- ordered W0.5Mo0.5 (C2/m): r²SCAN V/N 15.8 A^3/atom
- TiIrSi2 (Pmc21), (010) face, film 9.3 angstroms in thickness: r²SCAN workfunction 4.79 eV
- diamond-cubic Ge (Fd-3m), (001) surface, 4.3 Å film, hydrogen-capped: HSEsol electron affinity χ 3.04 eV
- HfZrTi2W8 (P3m1): PBE enthalpy of formation -0.03 eV/atom
- HfSn3S8 (R-3m), Sn_{S}[0] (next to 3 Sn), 24-atom simulation cell, with respect to the elemental phases: r²SCAN ΔE_f 1.30 eV
- TaC (F-43m), (110) face, film 3.4 angstroms in thickness: revPBE (remark: doubtful: it includes the strain energy of another functional's geometry) surface energy γ 2.21 J m-2; vs experimental value: TaC (phase not stated): mean surface energy 1.29 J/m² (1373 K)
- ordered In0.2Ga0.8P0.2Sb0.8 (Cm): PBEsol (remark: without LO-TO splitting) highest Γ-point phonon frequency 331 cm⁻¹
- SrHfSb4 (Aem2): PBE electronic density of states near the Fermi level (within about 0.4 eV) 0.462 states/eV per atom